[DFT-PBEsol] InGa2BSb4 (space group R3m): Θ_D (elastic) = 248.2 K
[SCAN] Hf2MoNi (space group P4/mmm): DOS within ~0.2 eV of E_F = 0.802 states/eV per atom, mean magnitude of the group velocity on the Fermi surface = 3.747 10⁵ m/s
[DFT-PBEsol] hafnium tantalum vanadium silicide HfTaVSi6 (space group P2): Θ_D (elastic) = 577.2 K
[DFT-PBEsol] zinc yttrium scandium nitride ZnY2ScN (space group P4/mmm): cell volume per atom = 19 Å³/atom
[DFT-PBEsol] Al4P2AsSb (space group P-42m): bulk modulus B = 73 GPa
[DFT-PBEsol] W-Nb-Mo compound WNbMo3 (space group R3m): c33 = 409.4 GPa, c44 = 141.1 GPa, direction-averaged Drude plasma frequency = 7.403 eV, unscreened plasma energy in the basal plane = 7.269 eV, ω_p ∥ c = 7.663 eV, mean ρ_0 × λ over crystal directions = 7.817 10⁻¹⁶ Ω m²
[LAK] LiAgZnBr4 (space group I-4) (remark: doubtful: it includes the strain energy of another functional's geometry): enthalpy of mixing ΔH_mix from the I-4 end members Ag2ZnBr4 and Li2ZnBr4 = 3.608 meV atom⁻¹
[hybrid DFT (HSE06)] Mg-Sc-Hf-Ti compound Mg3Sc6HfTi2 (space group Cmmm): theoretical band-gap energy = 0.0 eV